Computed values

formula	case	functional	remark	result
Br-terminated Ge(100)-(2×1) (one Br per dimer atom)	etch step (*Ge)2(*GeBr)GeBr + MeOH(g) → (*Ge)2(*GeBr)Ge(OCH3) + HBr(g) (MeOH replacing Br), 1.28 nm² cell	transition-state theory on RPBE//r2SCAN+rVV10	r2SCAN+rVV10 missed its lab check on barriers; the saddle may be that of another motion	log10(r/s⁻¹) for barrier crossing per vacant site from the gas at 1 Torr and 25 °C -25.4; log10(r/s⁻¹) for barrier crossing per vacant site from the gas at 1 Torr and 250 °C -14.2; log10(r/s⁻¹) for barrier crossing per vacant site from the gas at 1 Torr and 600 °C -8.0
α-cristobalite SiO2(101) with 4.9 single silanols per nm²	reaction O-VO(OiPr)2* + H2O → O-VO(OH)(OiPr)* + iPrOH (co-reactant's ligand exchange; following O-H* + VO(OiPr)3 → O-VO(OiPr)2* + iPrOH; the grafted V is bonded to one O of the surface), 1.63 nm² cell	transition-state theory on HSE06-D3(BJ)//r2SCAN+rVV10	r2SCAN+rVV10 missed its lab check on barriers; the products lie above the transition state; the reference surface relaxed to a lower form	log10(rate/s⁻¹) per free site from the gas at 1 Torr, 100 °C -0.8; log10(rate/s⁻¹) per free site from the gas at 1 Torr, 200 °C -0.5; log10(rate/s⁻¹) per free site from the gas at 1 Torr, 300 °C -0.3; log10(rate/s⁻¹) per free site from the gas at 1 Torr, 400 °C -0.2; log10(k/s⁻¹) from the adsorbed state at 100 °C 1.7; log10(k/s⁻¹) from the adsorbed state at 200 °C 3.7